Simulation summary

* LaAu3Al4 [No. 123]: r²SCAN colour parameter L* 74, a* value 4, yellowness (b*) 2, chroma C* 5
* Y2CoAl4Ge2 [No. 139]: r²SCAN colour parameter L* 72, a* value 4, yellowness (b*) 0.00, chroma C* 4
* MoRuSi [No. 62]: r²SCAN colour parameter L* 82, a* value 0.00, yellowness (b*) 4, chroma C* 4
* Zr2ZnGe [No. 11]: r²SCAN colour parameter L* 72, a* value 1, yellowness (b*) 1, chroma C* 2
* Sc3Ru2 [I4/mmm]: r²SCAN colour parameter L* 74, a* value 3, yellowness (b*) 8, chroma C* 8
* PuTc2Ge2C [No. 123]: r²SCAN colour parameter L* 77, a* value -2, yellowness (b*) 4, chroma C* 5
* GdSi (gadolinium monosilicide) [No. 62]: r²SCAN colour parameter L* 71, a* value 0.00, yellowness (b*) -1, chroma C* 1
* Sc2Ru3Sn5 [No. 217]: r²SCAN colour parameter L* 77, a* value -5, yellowness (b*) 1, chroma C* 5
* La3Pt7Ag2 [R-3m]: r²SCAN colour parameter L* 80, a* value 0.00, yellowness (b*) 4, chroma C* 4
* Mg3Ag4Zn2 [No. 12]: r²SCAN colour parameter L* 78, a* value 0.00, yellowness (b*) -9, chroma C* 9
* Au4Ga2Bi3 [No. 12]: r²SCAN colour parameter L* 89, a* value 0.00, yellowness (b*) 0.00, chroma C* 1
* La3Pt8Sn [No. 160]: r²SCAN colour parameter L* 79, a* value 0.00, yellowness (b*) 1, chroma C* 1
* YRhAgAu [No. 47]: r²SCAN colour parameter L* 80, a* value 0.00, yellowness (b*) -1, chroma C* 1
* FeCo2Pt [No. 139]: r²SCAN colour parameter L* 84, a* value 1, yellowness (b*) 3, chroma C* 3
* Cu3HfS4 [No. 38]: r²SCAN colour parameter L* 64, a* value -4, yellowness (b*) -4, chroma C* 6
* Zr6RhSn2 [No. 189]: r²SCAN colour parameter L* 77, a* value 2, yellowness (b*) 3, chroma C* 4
* TaAl14 [No. 136]: r²SCAN colour parameter L* 90, a* value 1, yellowness (b*) -1, chroma C* 1
* B2 IrAl [Pm-3m]: r²SCAN colour parameter L* 72, a* value 3, yellowness (b*) 4, chroma C* 5
* CaRuIrSi2 [I-4m2]: r²SCAN colour parameter L* 75, a* value -3, yellowness (b*) 10, chroma C* 11
* YCu8Al4 [No. 139]: r²SCAN colour parameter L* 81, a* value 4, yellowness (b*) 8, chroma C* 9
* Mg4AuBi [No. 26]: r²SCAN colour parameter L* 83, a* value -1, yellowness (b*) -2, chroma C* 3
* Sr2Ga2Ge3 [No. 63]: r²SCAN colour parameter L* 79, a* value 0.00, yellowness (b*) 3, chroma C* 3
* TiPtSi [Pnma]: r²SCAN colour parameter L* 77, a* value 1, yellowness (b*) 1, chroma C* 1
* BaEuCu2Sb2 [P-3m1]: r2SCAN+rVV10 colour parameter L* 76, a* value -4, yellowness (b*) 9, chroma C* 10
* Ca3Ir4Ge4 [No. 71]: r²SCAN colour parameter L* 79, a* value 0.00, yellowness (b*) 4, chroma C* 4
* LaCu9Al2 [No. 141]: r²SCAN colour parameter L* 82, a* value 7, yellowness (b*) 6, chroma C* 9
* HfTaGa [No. 46]: r²SCAN colour parameter L* 75, a* value 3, yellowness (b*) -2, chroma C* 4
* InGa2Sn4 [No. 65]: r²SCAN colour parameter L* 93, a* value 0.00, yellowness (b*) 0.00, chroma C* 0.00
* Mg5NiAu6 [No. 71]: r²SCAN colour parameter L* 90, a* value 0.00, yellowness (b*) 1, chroma C* 1
* CaPd2Ag [No. 123]: r²SCAN colour parameter L* 75, a* value 4, yellowness (b*) 4, chroma C* 5
* MgPt5Sb [P4/mmm]: r²SCAN colour parameter L* 85, a* value -2, yellowness (b*) 0.00, chroma C* 2
* HfTiSbP [P-3m1]: r²SCAN colour parameter L* 73, a* value 3, yellowness (b*) 0.00, chroma C* 3